r2SCAN+rVV10 run on clean Ge(111)-(2×2) with adatoms, reaction AlCl3(g) → AlCl2* + Cl* (dissociative adsorption; AlCl2 goes to the Ge rest atom and Cl to the Ge adatom) at an adatom and the nearest rest atom (bare Ge and bare Ge), 1.66 nm² surface cell (remark: the saddle may be that of another motion) finished: transition-state interatomic distance of the Al–Ge bond made in the reaction = 2.44 Å, transition-state interatomic distance of the Cl–Ge bond made in the reaction = 2.21 Å, d(Al–Cl) at the TS (bond cleaved) = 3.87 Å, lower bound on ν‡ (imaginary mode, absolute value) = 25 cm-1